First-principles data

- (2×1) phase of H on Ge(100) with all dimers doubly occupied (one H per dimer atom), ordered monolayer of the alkyne C20H38 (Ge-H* + R-C≡CH → Ge-CH=CHR*, R = octadecyl), grafting density 3.13 molecules/nm², 1 per simulation cell: rev-vdW-DF2 (remark: this kind of calculation missed its lab check) SAM thickness (uncoated surface's top atom to molecules' top atom, H atoms excluded) 14.4 Å
- reduced-density amorphous InGaZnO4 (ρ = 5.24 g cm⁻³), O atom (neighbours Ga at 1.83 Å (which has 4 O), In at 2.08 Å (5 O), Zn at 2.18 Å (4 O), In at 2.36 Å (6 O)), defect-free, melt-quenched sample 3, broadened by 1 eV, energy scale aligned to the experimental peak of ZnO: LAK with a full core hole on r2SCAN geometries (remark: such values missed their lab check; a learned potential made the glass) photon energy at which the O K-edge absorption cross section first reaches 0.25 Mb 531.78 eV, center of gravity of the O K-edge absorption from 528 to 548 eV 538.54 eV, position of the 1st of 3 absorption peaks at the O K edge 533.9 eV, photon energy of O K-edge absorption peak 2 of 3 536.2 eV, energy position of peak 3 of 3 in the O K-edge absorption spectrum 538.5 eV
- α-cristobalite SiO2(101) with 4.9 single silanols per nm², reaction O-TaCl4* + AlMe3 → O-TaMeCl3* + AlMe2Cl (ligand swap with a co-reactant; following O-H* + TaCl5 → O-TaCl4* + HCl; the grafted Ta is bonded to one O and one OH of the surface), 1.63 nm² cell: HSE06-D3(BJ)//r2SCAN+rVV10 (remark: not checked against measurements) activation energy from the adsorbed state 0.21 eV, ΔE‡ measured from the infinitely separated reactants -0.87 eV, reverse barrier height with respect to the products in their adsorbed state 0.77 eV, E_a,overall incl. desorption (largest energy increase from any state to a later one) 1.36 eV
- rutile-type TiO2 with 2 substitutional Al on the Ti sublattice and 1 vacancy on the O sublattice per 16-formula-unit cell, single-domain (101) film held at -2% biaxial strain, 0 K, fixed cell, most favorable configuration found, space group P1, ideal rutile coordinate system: PBEsol (remark: the same calculation in r2SCAN+rVV10 missed its lab check; the rutile cell can't hold a distortion that may lower it; for one orientation of the dopants; the cell is polar, so this may be a frozen ferroelectric's response; undoped rutile TiO2 comes out much too soft) through-thickness large-signal dielectric constant κ for a ±1 MV/cm field swing 219, out-of-plane induced polarization at 1 MV/cm (stiffer sense) 15.41 μC/cm², stored energy density at an out-of-plane field of 1 MV/cm in the stiffer direction 5.72 J/cm³
- the reaction Al(CH3)I2* → AlI2* + CH3* on Mo(111): r2SCAN+rVV10//rev-vdW-DF2 (remark: the same calculation in rev-vdW-DF2 missed its lab check) activation energy from the adsorbed reactant 0.55 eV, energy of the activated complex relative to the reactant in the gas phase -3.97 eV
- silicon (111), monolayer hydrogen-terminated (one H per top Si atom), after 5.2 H per nm² are replaced by bromine, reaction H(surface) + 1/2 Br2(g) → Br(surface) + 1/2 H2(g), surface unit cell of 1.15 nm²: rev-vdW-DF2//r2SCAN+rVV10 (remark: r2SCAN+rVV10 missed its lab check on metals) ΔE_r averaged over coverage from 0 to this value -1.33 eV
- magnesium oxide [No. 225], under (110)[001] shear, all other stress components relaxed: r2SCAN (remark: not checked against measurements; approximate; only a few wavevectors were tested) Cauchy stress at the first lattice instability (elastic type) 44.2 GPa, γ_eng at first instability 31.0 %
- vacuum-separated HfO2 (011) slab containing 8 cation planes and constructed from the non-centrosymmetric orthorhombic structure (space group Pca2_1), P along c, adsorption of 1 OH⁻ on the P+ surface and 1 H⁺ on the P− surface per 37 Å²: LDA on r2SCAN+rVV10 geometries (remark: not checked against measurements; rough, as the bare film leaves this phase) reaction energy relative to the bare film per pair of charges added to the surfaces, with uptake of H2O (negative if favorable) -1.432 eV
- cleavage of the Zr–O bond by H2O2 (O–O bond retained) in water for the Zr(OH)3-OZr(OH)3 cluster model of ZrO2, explicit solvation by 3 further H2O, 1 mol dm⁻³ etchant, mechanism in which the metal first coordinates the new ligand: ωB97M-V/C-PCM//B3LYP-D4 (remark: this method missed its lab check; the change with temperature is unreliable; the metal has fewer neighbors than in many solids, so may react far more easily than its film; the metal may hold too few waters; ωB97M-V's barriers on metals are below measured ones; forms with a further bridge, which can be much lower, were left out) log₁₀(k_TST/s⁻¹) per bond (80 °C, [etchant] = 1 M) 1.2
- η-Nb3Ni2Si, r²SCAN geometry: HSE06 + Boltzmann transport with a constant mean free path (remark: not checked against measurements) Δρ_⊥/ρ_0 (orbital, averaged over three axes, Bλ = 100 T·nm) 5.3 %, Δρ_⊥/ρ_0 (orbital, averaged over three axes, Bλ = 1000 T·nm) 100 %, orbital contribution to the longitudinal magnetoresistance at Bλ = 100 T nm, averaged over x, y and z 3.4 %, orbital contribution to the longitudinal magnetoresistance at Bλ = 1000 T nm, averaged over x, y and z 41 %
- interstitial O2 in a-InGaZnO with In:Ga:Zn = 4:1:1, Fermi level at the bottom of the conduction band, with O2 gas as the reference state: HISS (remark: a learned potential made the glass; not checked against measurements, and a related check on crystals missed; without dispersion) standard deviation of the energy of formation at charge 0 across sites neighbouring voids 0.31 eV, standard deviation of the energy of formation at charge -1 across sites neighbouring voids 0.36 eV, standard deviation of the energy of formation at charge -2 across sites neighbouring voids 0.35 eV
- SiBr2* → SiBr* + Br* on Si-terminated C54-TiSi2(111) (17.6 preadsorbed Si/nm²), 1.36 nm² surface supercell: rev-vdW-DF2 (remark: this method missed its lab check on clean surfaces' barriers; the layer has a lower arrangement that the search missed; the barrier may be far too high, as the path may not begin at the reactant's lowest pose; the surface itself rearranges; the layer rearranges into a lower form than its reference; the search may have missed a lower arrangement of the layer; the clean surface's value is doubtful) change in transition-state energy from the clean surface, with both energies relative to the gas -0.91 eV
- cyclo[CH2CH2CH2CHCH]* → cyclo[CH2CH2CHCHCH]* + H* on Al/Sc-terminated Al3Sc(111): rev-vdW-DF2 (remark: this method missed its lab check) activation energy from the adsorbed reactant 0.63 eV, energy of the activated complex relative to the reactant in the gas phase -0.22 eV
- rhodium(III) bromide [No. 12]: optB88-vdW//rev-vdW-DF2 (remark: has imaginary modes; on a k-mesh that can miss the band edges) calculated bandgap energy 1.12 eV
- gaseous SnH2(OMe), name: dihydrido(methoxo)tin: r2SCAN-D4//ωB97X-D3(BJ) (remark: not checked against measurements) IP_vert 8.17 eV, adiabatic IE 7.40 eV, vertical EA 1.36 eV, EA_adiab 2.11 eV, VDE (anion) 2.65 eV
- tetragonal (P42/nmc) Hf0.5Zr0.5O2 with Ce on 12.5% of the cation sites, stress-free, one quasi-random Hf14Zr14Ce4O64 cell: HSE06 on r2SCAN+rVV10 geometries (remark: the same calculation in r2SCAN+rVV10 missed its lab check) ΔE vs. Pca2_1 34.0 meV per formula unit